Simulation summary

Crystal  Symmetry  System  Functional  Surface energy per unit area [J m⁻²]
PtCoZr₄(101) surface  P4/mcc, No. 124  4.1 Å thin film  EAM (force field)  1.8